First-principles data

Formula  Symmetry  System  Method  Remark  Result
orthorhombic MgZnAl4O8  Amm2  -  DFT (LDA)  doubtful  hole mass (harmonic mean over directions) 1.944 m_e
monoclinic K2CdGeSeS3  Cm  -  DFT (LDA)  doubtful  hole mass (harmonic mean over directions) 0.773 m_e
trigonal RbHgTlCl6  P312  -  HISS  doubtful  hole mass (harmonic mean over directions) 3.671 m_e
CaPb2SnTeS3  Pm  -  DFT-HSE06  -  hole mass (harmonic mean over directions) 0.113 m_e; energy of mixing from CaPb2SnTe4 and CaPb2SnS4 in the P2/m structure 20.40 meV/atom
α-SnSe  Pnma  2D form, thickness 1 layer  rev-vdW-DF2  -  hole mass (harmonic mean over directions) 0.125 m_e
tetragonal Rb2CdCl2Br2  I4/mmm  -  DFT (LDA)  -  hole mass (harmonic mean over directions) 1.673 m_e; shear modulus (Hill average) 8.03 GPa; Young's modulus (Hill average) 21.72 GPa; elastic constant C11 50.43 GPa; elastic constant C12 10.73 GPa
tetragonal Ti2Pt2GaSb  I-42d  -  WC  -  hole mass (harmonic mean over directions) 0.865 m_e
monoclinic ZrSnS4  C2/m  2D form, thickness of 2 layers  rVV10  -  hole mass (harmonic mean over directions) 0.395 m_e
CsCdBr2Cl  P4/mmm  -  DFT (LDA)  doubtful  hole mass (harmonic mean over directions) 0.492 m_e
orthorhombic Li4CuNCl2  Immm  -  DFT-r2SCAN  -  hole mass (harmonic mean over directions) 1.068 m_e
tetragonal RbKCa2Sb2  P4mm  -  HSEsol  -  hole mass (harmonic mean over directions) 2.058 m_e
trigonal RbKAg2Te2  P-3m1  -  DFT-PBEsol  -  hole mass (harmonic mean over directions) 0.112 m_e; shear modulus (Hill average) 15.82 GPa; Young's modulus (Hill average) 39.72 GPa; elastic constant C11 77.01 GPa; elastic constant C12 34.74 GPa